DFT results

MACE-MPA-0 (machine-learned potential) gives Fe2Co3Pt3Ni4 [P-1] an energy of mixing from FePt3Ni2 and FeCo3Ni2 in the P-1 structure of -5.373 meV/atom.
DFT-PBEsol gives CsRbHg₂ [#2] a formation energy of -0.2 eV/atom.